First-principles data

Formula, Case, Method, Remark, Thermodynamic charge-state transition energy (+5/+4) measured from the valence band top of amorphous In3GaZn2O8 [eV]
an O vacancy with added N near the interface of amorphous HfO2 on amorphous In3GaZn2O8, 0.0 Å into the amorphous HfO2 from interface 2, HISS, one site in one model; the glass itself may hold the carrier; a nearby site is lower; a lower state of another sort isn't counted; includes a wider rearrangement of the stack; the same calculation in HSE06 missed its lab check, 0.85